Calculated properties

The band of the Si-O stretch of OH bonded to Si (mixed with the bend of OH bonded to Si; motion of the slab's own bonds; one mode per cell) at the reacting site after the step O-H* + (O)2MoCl3* → (O)3MoCl2* + HCl (earlier: MoCl5 binds at O-H and loses Cl as HCl, then the grafted group loses Cl as HCl to another O-H) on amorphous SiO2 with 4.1 OH per nm² (1.5 nm² cell) was studied in rev-vdW-DF2 (remark: one small patch, and a learned potential made the glass; the product may have lower forms), where its average bond length for the stretching mode equals 1.625 Å.